DFT results

Sc3S4 (space group I4/mmm, No. 139)
functional: GGA-PBEsol
elastic constant C33: 210.2 GPa
elastic constant C44: 43.62 GPa
isotropic Poisson ratio (VRH): 0.229
longitudinal sound speed in the polycrystalline material: 7.200 km s⁻¹
transverse elastic wave velocity in the polycrystal: 4.267 km s⁻¹
Debye temperature derived from elastic moduli: 527.5 K

TiPdPt (space group P63/mmc)
functional: GGA-PBEsol
elastic constant C33: 362.4 GPa
elastic constant C44: 32.84 GPa
direction-averaged ωp: 4.477 eV
in-plane Drude plasma frequency: 4.262 eV
Drude plasma frequency for light polarized along c: 4.880 eV
(ρλ)_avg over directions: 10.29 10⁻¹⁶ Ω m²

BaLu2Se3 (space group P-3m1)
functional: optB88-vdW
elastic constant C33: 84.69 GPa
elastic constant C44: 52.82 GPa
isotropic Poisson ratio (VRH): 0.303
longitudinal sound speed in the polycrystalline material: 3.688 km s⁻¹
transverse elastic wave velocity in the polycrystal: 1.960 km s⁻¹
Debye temperature derived from elastic moduli: 219.3 K

Ca2PtIn (space group P4/mmm, No. 123)
functional: GGA-PBEsol
elastic constant C33: 51.54 GPa
elastic constant C44: 37.05 GPa
isotropic Poisson ratio (VRH): 0.315
longitudinal sound speed in the polycrystalline material: 3.443 km s⁻¹
transverse elastic wave velocity in the polycrystal: 1.789 km s⁻¹
Debye temperature derived from elastic moduli: 208.0 K

NaBTiO4 (space group I-4, No. 82)
functional: GGA-PBEsol
elastic constant C33: 107.3 GPa
elastic constant C44: 26.76 GPa
isotropic Poisson ratio (VRH): 0.266
longitudinal sound speed in the polycrystalline material: 6.228 km s⁻¹
transverse elastic wave velocity in the polycrystal: 3.516 km s⁻¹
Debye temperature derived from elastic moduli: 498.6 K

HfRu2Si2 (space group I4/mmm, No. 139)
functional: GGA-PBEsol
elastic constant C33: 337.4 GPa
elastic constant C44: 69.16 GPa
isotropic Poisson ratio (VRH): 0.325
longitudinal sound speed in the polycrystalline material: 5.797 km s⁻¹
transverse elastic wave velocity in the polycrystal: 2.954 km s⁻¹
Debye temperature derived from elastic moduli: 398.1 K

TaW4Ru (space group P-3m1)
functional: GGA-PBEsol
elastic constant C33: 493.0 GPa
elastic constant C44: 132.4 GPa
direction-averaged ωp: 4.767 eV
in-plane Drude plasma frequency: 4.432 eV
Drude plasma frequency for light polarized along c: 5.376 eV
(ρλ)_avg over directions: 9.640 10⁻¹⁶ Ω m²

ScTi2Al4 (space group I4/mmm, No. 139)
functional: HSE06
elastic constant C33: 196.1 GPa
elastic constant C44: 83.58 GPa
isotropic Poisson ratio (VRH): 0.213
longitudinal sound speed in the polycrystalline material: 7.836 km s⁻¹
transverse elastic wave velocity in the polycrystal: 4.734 km s⁻¹
Debye temperature derived from elastic moduli: 601.2 K

BeCdGe2Bi4 (space group I-4, No. 82)
functional: GGA-PBEsol
elastic constant C33: 61.17 GPa
elastic constant C44: 22.69 GPa
isotropic Poisson ratio (VRH): 0.325
longitudinal sound speed in the polycrystalline material: 3.001 km s⁻¹
transverse elastic wave velocity in the polycrystal: 1.528 km s⁻¹
Debye temperature derived from elastic moduli: 162.6 K

NbNi2Si2 (space group I4/mmm)
functional: HSE06
elastic constant C33: 341.5 GPa
elastic constant C44: 99.58 GPa
isotropic Poisson ratio (VRH): 0.303
longitudinal sound speed in the polycrystalline material: 6.978 km s⁻¹
transverse elastic wave velocity in the polycrystal: 3.707 km s⁻¹
Debye temperature derived from elastic moduli: 529.2 K

La4Au2O (space group I4/mmm, No. 139)
functional: HSE06
elastic constant C33: 109.2 GPa
elastic constant C44: 18.21 GPa
isotropic Poisson ratio (VRH): 0.345
longitudinal sound speed in the polycrystalline material: 3.478 km s⁻¹
transverse elastic wave velocity in the polycrystal: 1.692 km s⁻¹
Debye temperature derived from elastic moduli: 188.4 K

LaOs2Al2B (space group P4/mmm, No. 123)
functional: GGA-PBEsol
elastic constant C33: 259.9 GPa
elastic constant C44: 84.56 GPa
isotropic Poisson ratio (VRH): 0.224
longitudinal sound speed in the polycrystalline material: 5.592 km s⁻¹
transverse elastic wave velocity in the polycrystal: 3.336 km s⁻¹
Debye temperature derived from elastic moduli: 431.5 K

In6PN4Sb (space group P3m1)
functional: GGA-PBEsol
elastic constant C33: 104.3 GPa
elastic constant C44: 1.47 GPa
isotropic Poisson ratio (VRH): 0.410

AgInGeO4 (space group I-4)
functional: r²SCAN
elastic constant C33: 57.06 GPa
elastic constant C44: 14.83 GPa
isotropic Poisson ratio (VRH): 0.404
longitudinal sound speed in the polycrystalline material: 3.918 km s⁻¹
transverse elastic wave velocity in the polycrystal: 1.570 km s⁻¹
Debye temperature derived from elastic moduli: 208.4 K

SnIn2Se4 (space group R-3m)
functional: LDA
elastic constant C33: 42.31 GPa
elastic constant C44: 11.83 GPa
isotropic Poisson ratio (VRH): 0.315

CaCdC2N4 (space group R-3m, No. 166), superlattice, 1/1 stacking
functional: GGA-PBEsol
elastic constant C33: 235.5 GPa
elastic constant C44: 8.89 GPa
isotropic Poisson ratio (VRH): 0.384
longitudinal sound speed in the polycrystalline material: 5.683 km s⁻¹
transverse elastic wave velocity in the polycrystal: 2.464 km s⁻¹
Debye temperature derived from elastic moduli: 346.4 K